| Compound | Symmetry | System | Functional | Result |
|---|---|---|---|---|
| ZnAgSb | C2/m | 121Sb Mössbauer resonance | r2SCAN | Sb isomer shift relative to InSb 0.09 mm/s; nuclear quadrupole coupling constant of antimony 4.53 mm/s; electric field gradient V_zz at Sb -10.3 ×10²¹ V/m²; EFG asymmetry (Sb) 0.12 |
| Al₃Zn₄MgY₂ | P-4m2 | - | r2SCAN | CIE L* 80; CIELAB a* (+ red, − green) -1; yellowness (b*) 4; C* (CIELAB color) 4 |
| La2Ni3AgGe4 | P-4m2 | - | r2SCAN | unscreened plasma frequency 4.48 eV; v_F,rms 5.32 ×10⁵ m/s; resistivity–mean free path product (ρλ) 13.3 ×10⁻¹⁶ Ω m²; minimum unscreened plasma frequency 3.62 eV; maximum plasma frequency 4.86 eV; resistivity scaling figure of merit ρλ for the best axis 11.2 ×10⁻¹⁶ Ω m² |
| Re₅Nd₁₂C₁₅ | P-62m | - | r2SCAN | mean imaginary part of the interband dielectric function from 800 to 2500 nm 12 |